Computed values

| crystal | symmetry | functional | result |
|---|---|---|---|
| orthorhombic CrNa₃O₄ | Pmn2₁, no. 31 | DFT-PBE | formation enthalpy -1.86 eV/atom |
| monoclinic Br₆Rb₃Y | P2₁/c, no. 14 | r2SCAN+rVV10 | crystal density 3.62 g/cm³; energy relative to competing phases 20 meV/atom; cohesive energy 3.66 eV/atom |